DFT results

DFT-r2SCAN predicts that a neutral Au-on-In antisite (site 5 of 6) in AgIn6Au5Sn3 (P1) (30-atom cell) has a maximum change in position of a host atom of 0.177 angstrom.
DFT-PBEsol gives Sc4NS (C2/m) a cell volume per atom of 18 Å³/atom.